DFT (r2SCAN) run on Ag6SrSi2 in P4/mmm, tetragonal, keeping the CaAg6Si2 lattice finished: K_0 = 102 GPa
DFT (r2SCAN) run on CoTa2 in I4/mcm, tetragonal finished: K_0 = 236 GPa
DFT (PBEsol) run on PbK2Br6 in I4/m, tetragonal finished: K_0 = 14 GPa
DFT (r2SCAN) run on NiCs2TeO6 in P-3m1, trigonal finished: K_0 = 39 GPa
MACE-MPA-0 (machine-learned potential) run on CoU2C2 in I4/mmm, tetragonal finished: K_0 = 150 GPa
MACE-MPA-0 (machine-learned potential) run on Zn2Co2La in I4/mmm, tetragonal, keeping the LaPt2Zn2 lattice finished: K_0 = 33 GPa
MACE-MPA-0 (machine-learned potential) run on Pb6SiSe8 in F-43m, cubic finished: K_0 = 12 GPa
PET-OMat-S (machine-learned potential) run on PtSi in P63/mmc finished: K_0 = 170 GPa
DFT (PBEsol) run on Y2TaAs3O in Immm finished: K_0 = 109 GPa
PET-OMAD-S+D3(BJ) (machine-learned potential) run on SrCs2Te2 in Ibam, orthorhombic finished: K_0 = 14 GPa
MACE-MPA-0 (machine-learned potential) run on Pb2La4O in I4/mmm, tetragonal finished: K_0 = 48 GPa
DFT (PBEsol) run on Al6N5As in R3, rhombohedral finished: K_0 = 161 GPa